First-principles data

Compound	Symmetry	Theory	Result	experiment
Al$_4$Te$_2$SeS	P3m1, #156	PBE+D3(BJ)	volume 26.6 Å3/atom	-
BaCO$_3$	Pnma, #62	DFT-LDA	lattice parameter a 6.160 Å; b 5.254 Å; lattice parameter c 8.854 Å; density 4.574 g/cm3; mean NN distance 1.566 Å; minimum atomic pair distance r$_{min}$ 1.287 Å	a = 5.31 Å (oP20, on the paper's own axes), density = 4.3 g/cm³ (witherite)